Simulation summary

Pb$_3$GeO$_8$ (P2) / DFT-PBEsol / volume: 12.6 Å³ per atom
Sc$_2$ZnN (Cmcm) / HISS / density of states N(E) averaged over approximately E$_F$ ± 0.2 eV: 0.333 states/eV per atom
La4Ge2As (I-42d), Si substituting for As, 1 in 4 / DFT-PBEsol / energy of substitution: 1.62 eV
In$_4$GaTe$_3$Se$_2$(010) slab (R3m), 4.2-Å-thick slab / DFT-HSE06 / valence band maximum below the vacuum level: 4.92 eV
TiV3 (P4/nmm), (100) surface, 7.5 Å film / DFT-r2SCAN / density of states N(E) averaged over approximately E$_F$ ± 0.2 eV: 1.154 states/eV per atom
Sr6Pt2Au (P-31m), (11-20) surface, 11.1 Å film / r²SCAN+SOC (remark: doubtful: it includes the strain energy of another functional's geometry) / γ$_{surf}$: 0.62 J/m2
NbW$_3$Se$_8$ (Imm2), Sb$_\text{W}$ (site 1 of 2), 1 in every 6 substituted / GFN1-xTB (tight binding) (remark: doubtful: it relaxed to a cell whose proportions differ from the given one's by over 8%) / density of states N(E) averaged over approximately E$_F$ ± 0.4 eV: 0.373 states/eV per atom
SnMoSe4, Cl substituting for Se (next to 2 Mo and 1 Sn) in a sheet, 1 in 24 / r²SCAN+SOC (remark: doubtful: it includes the strain energy of another functional's geometry) / energy of substitution: -0.91 eV